* MgTl2SiSe4 (I-42m): AM05 average volume per atom 27 Å3/atom
* Mg4GaSn (P4/mmm): r2SCAN average volume per atom 24 Å3/atom
* Al2CuPd6 (Fmmm): r2SCAN average volume per atom 14 Å3/atom
* PdPtScZn (I-4m2): PET-OMAD-S (machine-learned potential) average volume per atom 15 Å3/atom